Calculated properties

Within r2SCAN with semicore states, an O atom (bonded to 3 In at 2.05 to 2.21 Å) in amorphous indium gallium zinc oxide with an atomic ratio of In:Ga:Zn = 3:1:1 (no defects, quench #1) (remark: such values missed their lab check; a learned potential made the glass) is found to have a C_Q (e²qQ/h) of ¹⁷O of 3.83 MHz.
Within ωB97X-D3(BJ), the TS of the silylation NbF5(g) + SiH2Cl2(g) → Nb(SiHCl2)F4(g) + HF(g) (on the S = 0 spin surface) is found to have a length of the Nb-F bond being cleaved of 2.20 Å, a MBO(Nb–F) for the breaking bond of 0.40, a length of the H-Si bond being cleaved of 1.87 Å, a MBO(H–Si) for the breaking bond of 0.30, a Nb-Si distance (forming bond) of 2.80 Å and a Mayer bond order of the incipient Nb···Si bond of 0.56.